Calculated properties

Within MS2, LuNi2Si3 (I4/mmm) is found to have a density of states within about 0.4 eV of the Fermi level of 0.461 states/eV per atom.
Within HSE06 hybrid DFT, CuAlTe2 (I-42d) is found to have a mean electron effective mass of 0.14 electron masses.
Within HSE06 hybrid DFT, Al3AuO6 (P-1) (at p = 4 GPa) is found to have a volume of 10 Å³ per atom.
Within DFT (PBEsol), Hf2RuPdP2 (Ama2) is found to have a volume of 17 Å³ per atom.
Within GFN1-xTB (tight binding), WCo3Si5 (I-4m2) (remark: without LO-TO splitting) is found to have a highest zone-center phonon frequency of 397 cm⁻¹.
K2TiN2 (P-3m1) ((0001) in-plane biaxial strain of +2.4%, no out-of-plane cell relaxation) was studied in HSE06 hybrid DFT, where its density of states within about 0.2 eV of the Fermi level equals 0.377 states/eV per atom, its energy relative to the unstrained cell equals 12.42 meV/atom and its mean in-plane stress, positive in tension equals 4.256 GPa.
Ti3V3Ir2 (R32) was studied in HSE06 hybrid DFT, where its volume equals 14 Å³ per atom.
Within PET-OMat-S (machine-learned potential), NaAcFeH6 (P3m1) is found to have a volume of 11 Å³ per atom.
InGaAl4Sb4P2 (Cm) was studied in revM11, where its computed band gap equals 5.5 eV.
GdCuGe (P63/mmc) was studied in r2SCAN meta-GGA, where its net magnetic moment equals 2.4 μB per atom.
Within OFR2, ordered Ta0.5Nb0.5Co3 (Pmm2) is found to have a density of states within about 0.2 eV of the Fermi level of 0.929 states/eV per atom, a spin polarisation near the Fermi level of -40.05 % and a largest spin moment on one atom of 1.210 μB.
TaIr3O8 (R-3) was studied in rev-vdW-DF2, where its volume equals 10 Å³ per atom.